rock-salt scandium antimonide(110) surface, a half layer of ScSb termination above ScSb by r²SCAN+rVV10 → work function 4.39 eV
CaGaGe (P63/mmc), (10-10) surface, ending in 0.5 Ca (out of 2 Ca) over Ga (out of GaGe), Ge (out of GaGe), 1.5 Ca (out of 2 Ca) and GaGe by DFT (r2SCAN) → work function 3.37 eV